DFT results

Compound	Symmetry	Case	Method	Remark	Result
orthorhombic Ir2La5Sn	#69	-	MGGAC	-	density of states within about 0.4 eV of the Fermi level 0.937 states/eV per atom
cubic IrNbTaTi	#216	neutral antisite niobium on the tantalum sublattice (NbTa), 32-atom simulation cell	PBEsol	-	density of states within about 0.4 eV of the Fermi level 0.770 states/eV per atom
tetragonal Ba5BiSn2	#140	-	LDA	-	density of states within about 0.4 eV of the Fermi level 0.461 states/eV per atom
orthorhombic Ir2O8RuW	#35	-	LDA	-	density of states within about 0.4 eV of the Fermi level 0.500 states/eV per atom
trigonal CoS2Ti6	#157	neutral titanium vacancy (VTi) (11-fold site), 27-atom simulation cell	SOGGA	-	density of states within about 0.4 eV of the Fermi level 0.867 states/eV per atom
monoclinic Cu2NiO5Si	#12	-	PBEsol	-	density of states within about 0.4 eV of the Fermi level 0.305 states/eV per atom; spin polarisation near the Fermi level -12.94 %; largest spin moment on one atom 1.554 μB
CaY2HfAs4	P2/m	V substituting for Hf, 1 in 4	r2SCAN	-	density of states within about 0.4 eV of the Fermi level 0.204 states/eV per atom; spin polarisation near the Fermi level 27.00 %; net spin moment of the cell 1.782 μB; largest spin moment on one atom 2.049 μB
cubic In7Pd3	#229	nickel incorporated on the palladium sublattice (NiPd), 1 of 12 replaced	HSE06	-	density of states within about 0.4 eV of the Fermi level 0.191 states/eV per atom
tetragonal GaIn5Mg4	#123	cadmium incorporated on the gallium sublattice (CdGa), 1 of 4 replaced	r2SCAN	-	density of states within about 0.4 eV of the Fermi level 0.345 states/eV per atom
hexagonal Ca2Ge3Pt	#191	sodium incorporated on the calcium sublattice (NaCa) (next to 8 Ge and 4 Pt), 1 of 8 replaced	r2SCAN	-	density of states within about 0.4 eV of the Fermi level 0.261 states/eV per atom
Y2Ir3GaSi4	C222	-	HSE06	-	density of states within about 0.4 eV of the Fermi level 0.373 states/eV per atom
tetragonal CLaRu2Zn2	#123	-	PBEsol	-	density of states within about 0.4 eV of the Fermi level 0.486 states/eV per atom
cubic HfNi4Ti	#216	copper incorporated on the nickel sublattice (CuNi), 1 of 16 replaced	BEEF-vdW	-	density of states within about 0.4 eV of the Fermi level 1.179 states/eV per atom
IrCo6	P-6m2	Mn substituting for Ir, 25% Mn	PBEsol	doubtful	density of states within about 0.4 eV of the Fermi level 1.107 states/eV per atom; spin polarisation near the Fermi level -24.28 %; net spin moment of the cell 36.7 μB; largest spin moment on one atom 1.669 μB
ZrRhAs	P31m	-	r2SCAN+SOC	-	density of states within about 0.4 eV of the Fermi level 0.501 states/eV per atom
hexagonal Ag2Sn	#189	-	HSE06	-	density of states within about 0.4 eV of the Fermi level 0.267 states/eV per atom
hexagonal Al6Ba5	#187	strontium incorporated on the barium sublattice (SrBa) (16-fold site), 1 of 15 replaced	r2SCAN	-	density of states within about 0.4 eV of the Fermi level 0.635 states/eV per atom
tetragonal CuNbPd6	#123	-	rev-vdW-DF2	-	density of states within about 0.4 eV of the Fermi level 0.759 states/eV per atom
tetragonal As2CuPtSr	#129	-	r2SCAN	-	density of states within about 0.4 eV of the Fermi level 0.268 states/eV per atom
Ti3Al	I4/mmm	neutral Al vacancy, 36-atom cell	HSE06	-	density of states within about 0.4 eV of the Fermi level 0.706 states/eV per atom
cubic La3MgO	#221	-	r2SCAN+SOC	-	density of states within about 0.4 eV of the Fermi level 0.821 states/eV per atom
Ti2CrMoC4	P-1	-	HSE06	-	density of states within about 0.4 eV of the Fermi level 0.172 states/eV per atom; largest spin moment on one atom 2.304 μB
orthorhombic Al3CoNi3Pt	#38	-	LDA	-	density of states within about 0.4 eV of the Fermi level 0.688 states/eV per atom
hexagonal CaGe2Pd3	#194	neutral palladium vacancy (VPd) (7-fold site), 36-atom simulation cell	MVS	-	density of states within about 0.4 eV of the Fermi level 0.427 states/eV per atom